a mean-field microkinetic model on optB88-vdW//rev-vdW-DF2 (worse than guessing on published processes) predicts that thermal ALD of Ru on Ru(10-11) from RuCp2, then O3 (doses: 10 Pa for 2 s then 100 Pa for 10 s, with 5 s purges) (remark: this model missed its lab check; the model has no sink for the precursor's carbon, so any that stays limits growth; saturation is unsure, as dense layers rebuild the surface; self-limited growth) has a net growth per cycle (GPC) of Ru at 200 °C of 0.70 atoms/nm², a net growth per cycle (GPC) of Ru at 300 °C of 2.1 atoms/nm² and a net growth per cycle (GPC) of Ru at 400 °C of 2.6 atoms/nm².